{"formula": "ordered MoSSe0.5Te0.5", "sg": "P3m1, No. 156", "xc": "r2SCAN+rVV10", "volume per atom [Å^3/atom]": 20.4}
{"formula": "ZrMg2Ga", "sg": "I4/mmm, No. 139", "xc": "PET-OMAD-S (machine-learned potential)", "lowest q = 0 optical phonon frequency ν_opt (minus sign if imaginary) [cm⁻¹]": 66.00}